Li3ClI2 [Imm2] was studied in BEEF-vdW, where its harmonic average of the effective mass of holes over crystal directions equals 1.130 m_e.